Simulation summary

Within rev-vdW-DF2, IrO(EtCp) adsorbed on Ir(211) is found to have a shortest bond from adsorbate Ir to surface Ir of 2.56 Å, a shortest bond from adsorbate C to surface Ir of 2.19 Å, a shortest bond from adsorbate O to surface Ir of 2.04 Å, a longest C-C bond length within the adsorbate of 1.53 Å, a Ir-C bond length within the adsorbate of 2.12 Å and a Ir-O bond length within the adsorbate of 1.89 Å.